DFT results

* amorphous SiO2 surface carrying 4.1 × 10¹⁴ OH/cm², gain peak (mostly the O-H stretch of hydrogen-bonded OH bonded to Si; the lower in wavenumber of 2 such) in the infrared difference spectrum (after less before, reacting groups only, field normal to the surface, 20 cm-1 line width) of the step O-H* + SiMe3(OMe) → O-SiMe2(OMe)* + CH4, cell area 1.5 nm²: r2SCAN+rVV10 (remark: such values missed their lab check in r2SCAN+rVV10; one small patch, and a learned potential made the glass; the product may have lower forms) harmonic frequency 3189 1/cm